RPBE ΔSCF on r²SCAN+rVV10 geometries gives a C atom (bonded to H, N and 2 C; one of 2 alike) of intact adsorbed SiH3(NiPr2) on bare TiN(100) surface (at a coverage of 0.86/nm²) (remark: its lab check passed, but had no case like this; the hole is probably overscreened in this small cell) a binding energy of the C 1s photoemission line (zero at the Fermi level, calibrated using one measured line) of 286.71 eV.
PBE0-D3(BJ)//ωB97X-D3(BJ) predicts that the gas-phase ion-pair formation e⁻ + Se(NMe2)(OH) → Se(OH)⁻ + NMe2⁺ + e⁻ (remark: not checked against measurements; a ground state's spin is unsure; the ion is taken intact, though it has a lower isomer) has a thermochemical reaction threshold ΔE(0 K) of 9.19 eV.
r²SCAN predicts that the 99 O atoms in amorphous phase of In-Ga-Zn-O with 2:1:1 cation stoichiometry (defect-free quenched configuration #2) (remark: such values missed their lab check; a learned potential made the glass) has an all-site mean magnitude of C_Q (e²qQ/h) for ¹⁷O of 3.32 MHz, an average absolute nuclear quadrupole coupling constant (C_Q) of ¹⁷O for the 42 sites with 3-fold metal coordination of 4.53 MHz and an average absolute nuclear quadrupole coupling constant (C_Q) of ¹⁷O for the 57 sites with 4-fold metal coordination of 2.43 MHz.
HSE06-D3(BJ)//r²SCAN+rVV10 predicts that the reaction Zn* + 2 HCl(g) + PMe3(g) → Zn vacancy holding 2 H + ZnCl2(PMe3)(g) at a top Zn atom (originally bonded to 3 O) on bare (10-10) face of hexagonal wurtzite ZnO (1.34 nm² slab cell) (remark: not checked against measurements) has a net reaction energy per atom removed of -2.31 eV.
PBE0-D3(BJ)//ωB97X-D3(BJ) predicts that the gas-phase reaction Ru(C2H5)Cp(CO) + HOSiH2OSiH2OH → RuH(OSiH2OSiH2OH)(C2H5)Cp(CO) (second reactant: a molecular model of a pair of neighbouring silanols; surface modeled: silica) (remark: not checked against measurements; a species has a lower, rearranged form) has a ΔH of reaction at 298 K of 24.8 kJ/mol.
scalar-relativistic Hartree-Fock predicts that an isolated neutral Xe–Pb atom pair (head-on approach along the lowest potential curve found, at the stated c.m. energy) (remark: not checked against measurements; lacks spin-orbit coupling, which matters here) has a minimum interatomic separation R_min in a collision at 1 eV of 2.765 angstrom, a minimum interatomic separation R_min in a collision at 3 eV of 2.424 angstrom, a minimum interatomic separation R_min in a collision at 10 eV of 2.044 angstrom, a minimum interatomic separation R_min in a collision at 30 eV of 1.701 angstrom and a minimum interatomic separation R_min in a collision at 100 eV of 1.348 angstrom.
optB88-vdW//rev-vdW-DF2 predicts that CH3C(CH2)NCCHN adsorbed on Ni-terminated δ-Ni2Si(100) (axes b < a < c) (remark: the same calculation in rev-vdW-DF2 missed its lab check) has a ΔEf (vs. CH4(g), NH3(g), H2(g)) of 5.86 eV.
ωB97X-D3(BJ) gives gaseous CuI2⁺ (triplet, cation of: copper diiodide) (remark: a ground state's spin is unsure) a stockholder (Hirshfeld) charge on Cu of 0.36 e, a partial charge per I atom (Hirshfeld) of 0.32 e, a Hirshfeld spin population on the Cu atom of 0.17 and a Hirshfeld spin density on each iodine atom of 0.92.
HSE gives the H_{i}-Fe_{Ga} associate in monoclinic Ga2O3 (charge +1, spin 5/2, on the Ga site with 6 O at a mean 2.00 Å, about Cs symmetry, nucleus: O with 3 Ga at 1.87 to 2.10 Å and 1 Fe at 1.97 Å, 1.97 Å from the atom with the most spin) a principal component of A(¹⁷O) with the smallest absolute value of -7.92 MHz, a ¹⁷O A-tensor eigenvalue of intermediate magnitude of -8.34 MHz, a ¹⁷O principal hyperfine coupling constant (largest in magnitude) of -18.7 MHz and a core contribution to the ¹⁷O Fermi contact term of 3.37 MHz.
r²SCAN + Boltzmann transport with a constant mean free path predicts that TaRhP [Pnma, No. 62] (at the r2SCAN equilibrium geometry, lattice constants ordered b < a < c) (remark: not checked against measurements) has a three-axis-averaged transverse orbital Δρ/ρ(0) at Bℓ = 100 T nm (ℓ the mean free path) of 2.2 %, a three-axis-averaged transverse orbital Δρ/ρ(0) at Bℓ = 1000 T nm (ℓ the mean free path) of 57 %, an ordinary (orbital) longitudinal magnetoresistance averaged over three axes at a field–mean-free-path product of 100 T nm of 1.7 % and an ordinary (orbital) longitudinal magnetoresistance averaged over three axes at a field–mean-free-path product of 1000 T nm of 37 %.
r²SCAN gives a Zn atom (bonded to 4 O; to 5 O without the defect; 2.24 Å from the defect) at an O vacancy (charge 0; the missing O was bonded to 2 In and 1 Zn; nearest metals In at 1.4 Å, In at 2.1 Å, Zn at 2.2 Å, In at 3.2 Å and Zn at 3.3 Å) in amorphous phase of In-Ga-Zn-O with 5:1:3 cation stoichiometry (remark: not checked against measurements; a learned potential made the glass; with the core hole its sign may differ) an initial-state Zn 1s core-level binding energy shift relative to the Zn average in the defect-free film of 0.38 eV and a Zn 1s binding energy shift in the initial-state approximation, relative to the same atom without the defect of 0.57 eV.
HSE06 ΔSCF on r²SCAN+rVV10 geometries predicts that a Si atom (in CH3Cl2Si; bonded to C and 2 Cl, and to O of the surface) of reacted SiMeCl3 (split into CH3Cl2Si (on Al and O) and Cl (on Al)) on bare α-Al2O3(0001) (coverage 0.73 per nm²) (remark: not checked against measurements; other products may be lower) has a core-level Si 2p3/2 binding-energy shift (relative to Si bonded to C and 3 Cl in gaseous SiMeCl3) of -1.12 eV.
HSE predicts that the Va_{N}-Ge_{Si} associate in β-Si3N4 (charge 0, spin 1/2, on the N site with 3 Si at a mean 1.73 Å, about Cs symmetry, nucleus: Si with 3 N at 1.71 to 1.73 Å, 3.25 Å from the atom with the most spin) (remark: the isotropic part lacks core polarization) has a smallest-magnitude principal value of the ²⁹Si hyperfine tensor of -351 MHz, an intermediate-magnitude principal value of the ²⁹Si hyperfine tensor of -353 MHz and a ²⁹Si principal hyperfine coupling constant of largest magnitude of -437 MHz.
r²SCAN molecular dynamics predicts that one impact of a neutral 25 eV He atom on bare W(100) (incident along the normal, on a line that passes 1.18 Å from W at the top and 1.37 Å from W 1.5 Å below the top, slab at 0 K, depths below the host's highest atom, negative above it) (remark: one trajectory, not a mean) has a projectile's kinetic energy 53.3 fs into the simulation of 20.97 eV.
r²SCAN+rVV10 predicts that HCl/m-HfO2(-111) at a coverage of 1.5 HCl per nm², starting from the clean surface (1.31 nm² slab cell) (remark: from a provisional projection) has a bond-averaged Cl-Hf ICOHP for added Cl atoms with Hf coordination number 1 of -3.72 eV and an average covalent bond order ICOBI between Cl and Hf for newly added Cl bonded to 1 Hf of 0.57.
PBE0-D3(BJ)//ωB97X-D3(BJ) gives SiH3CH3 + SiH2 → CH3SiH2SiH3 (insertion, gas phase) (remark: the same calculation in ωB97M-V missed its lab check on activation energies) a singlet TS enthalpy relative to isolated reactants (T = 298 K) of -80.6 kJ/mol.